{"compound": "Rb2LuF4", "space_group": "I4/mmm", "method": "r²SCAN+rVV10", "formation enthalpy [eV/atom]": -3.31}
{"compound": "trigonal Ba6ZnMn2Cl6F12", "space_group": "No. 147", "method": "r²SCAN+U shifted to the HSE06 gap", "long-wavelength refractive index": 1.67, "electronic contribution to the dielectric constant": 2.77, "optical constant n at 589 nm": 1.68, "long-wavelength birefringence": 0.003, "Δn(589 nm)": 0.003, "Abbe number": 59}